Calculated properties

thermally activated (plasma-free) ALD of NbSi$_2$ on NbSi$_2$(10$\bar{1}$2) with Si termination, half-cycles in the order Nb(CH$_3$O)$_5$, SiH$_3$CH$_3$, doses: 10 Pa for 2 s then 100 Pa for 10 s, with 5 s purges
functional: a mean-field microkinetic model on RPBE//rev-vdW-DF2 (worse than guessing on published processes)
remark: this model missed its lab check; growth from the precursor alone may be false; the model has no sink for the precursor's carbon, so any that stays limits growth; saturation is unsure, as dense layers rebuild the surface; no growth of NbSi2, with solid SiC favoured; that may be false, as this functional puts deposition too far uphill
net per-cycle Nb growth at 400 °C: 0.00 atoms/nm²
net per-cycle Si growth at 400 °C: 0.00 atoms/nm²